Computed values

| Compound | Symmetry | Functional | Softest optical mode frequency at q = 0 (negative if unstable) [1/cm] |
|---|---|---|---|
| tetragonal Al3 As2 Cu1 Se2 | P-4m2, tetragonal | SevenNet-0 (machine-learned potential) | 56.09 |
| Rh2PtGa | P4/mmm | hybrid DFT (HSE06) | 111.8 |